At the DFT-r2SCAN level, S on O's site next to interstitial H in monoclinic HfO2 (P21/c) (in its lowest form at each charge) (remark: not checked against measurements) shows a lowest of the three principal elastic dipole components, charge +3, Fermi level pinned to the VBM (positive = lattice dilation) of 6.3 eV, a P$_2$ (principal elastic dipole components ordered P$_1$ ≤ P$_2$ ≤ P$_3$, positive = expansive), q = +3, E$_F$ = E$_{VBM}$ of 14.1 eV and a maximum principal elastic dipole, charge +3, E$_F$ − E$_{VBM}$ = 0 (positive for expansion) of 23.1 eV.